We ran r2SCAN on an O atom (bonded to 1 In, 1 Ga and 1 Zn; 3.01 Å from the defect) at an O vacancy holding one H (charge -1; as H on metal; the missing O was bonded to 4 In; nearest metals In at 1.8 Å, In at 1.9 Å, In at 2.1 Å, In at 2.8 Å and Ga at 3.7 Å) in amorphous indium gallium zinc oxide with an atomic ratio of In:Ga:Zn = 5:1:3 (remark: not checked against measurements; a learned potential made the glass; it may ionize in a larger cell; metals trap two of the electrons, and in HSE06 such forms are almost never as stable as charge +1; without the cell's charged background, about 0.2 eV higher per unit of positive charge; with the core hole its sign may differ) and found that its initial-state chemical shift of the O 1s binding energy from its mean in the defect-free film is -0.54 eV and its O 1s binding energy shift in the initial-state approximation, relative to the same atom without the defect is -0.04 eV.
We ran RPBE on an adsorbed Mo monomer on N-modified Rh(111) (¼ ML N) (remark: not checked against measurements; the added element's arrangement is assumed) and found that its lowest-barrier direction's hop activation energy is 1.074 eV.